Q: What does RPBE//r2SCAN+rVV10 give for the ligand transfer F* + Al(NMe2)3 → NMe2* + AlF(NMe2)2, which hands NMe2 to a top Li atom (originally bonded to 5 F) on (100) facet of LiF (1.18 nm² slab cell) (remark: not checked against measurements; a surface atom is also pulled from its site)?
A: The energy of reaction from the isolated reactants to the adsorbed products, without desorption is 1.74 eV.

Q: What does r2SCAN+rVV10//rev-vdW-DF2 give for the reaction cyclo[C(CHCH2)CHCHCHCH]* → cyclo[C(CCH2)CHCHCHCH]* + H* on Ru/Si-terminated CsCl-type RuSi(110) precovered with 14.4 Si per nm² (slab cell with a surface area of 0.97 nm²) (remark: not checked against measurements; the surface itself rearranges; the layer rearranges into a higher form than its reference, and a lower one may exist)?
A: The energy of reaction with all species adsorbed separately is 0.23 eV.

Task: estimate the PBE0-D3(BJ) on r2SCAN+rVV10 geometries result for the reaction W-O + H2O → W-OH + H-O of one molecule with one W-O bond in vitreous WO3 (lowest value found among bonds of this type) (remark: the same calculation in r2SCAN+rVV10 missed its lab check on reaction energies; a learned potential made the glass; its cells are open ones, with large voids; the search is unsure in glasses with a metal).
Answer: reaction energy relative to the gas-phase molecule and the pristine glass (negative = exothermic) -1.30 eV

Q: What does r2SCAN+rVV10//rev-vdW-DF2 give for the reaction CH3NCCH2* → CH2CNCH2* + H* on Al/Cu-terminated η2-CuAl(001) (axes b < c < a) (remark: not checked against measurements)?
A: The energy of reaction with all species adsorbed separately is 0.60 eV.

Task: estimate the RPBE//rev-vdW-DF2 result for H2O2* → 2 OH* on Cl-precovered Mo(110) (8.9 Cl/nm²) (slab cell with a surface area of 1.12 nm²) (remark: not checked against measurements; an adsorbed state may be short-lived; only a state on top of the layer, and a chemisorbed one may have been missed; the layer rearranges into a higher form than its reference, and a lower one may exist).
Answer: energy of reaction with all species adsorbed separately -3.55 eV

Q: What does optB88-vdW//rev-vdW-DF2 give for C2H5(ads) → CH3CH(ads) + H(ads) on the Rh(100) surface (remark: not checked against measurements)?
A: The energy of reaction with all species adsorbed separately is -0.20 eV.

Task: estimate the optB88-vdW//rev-vdW-DF2 result for the reaction MoH2Cp2* + H* → MoHCp2* + H2* on Mo/N-terminated β-Mo2N(001) (remark: this method puts whole depositions too far uphill; an adsorbate's ring lies on the surface, and has nearly left its metal).
Answer: energy of reaction with all species adsorbed separately 0.54 eV

Task: estimate the RPBE//r2SCAN+rVV10 result for the etch step (*Ge)GeCl3 + Cl(g) → *Ge• + GeCl4(g) (Cl• breaking the last Ge-Ge back bond; once the site has reacted with 2 HCl) on Ge(111) capped by a monolayer of H, one on each topmost Ge (1.25 nm² slab cell) (remark: not checked against measurements; its electronic state is in doubt; without the halogen atom's spin-orbit coupling).
Answer: E_rxn, isolated reactants to isolated products -2.91 eV and energy of reaction from the isolated reactants to the adsorbed products, without desorption -2.63 eV